Hg2PoTe in P4/mmm was studied in HSE12, where its volume equals 29 Å³ per atom. Within r²SCAN, the strontium titanium bismuth sulfide Sr2TiBiS6 in R-3 is found to have a volume of 25 Å³ per atom.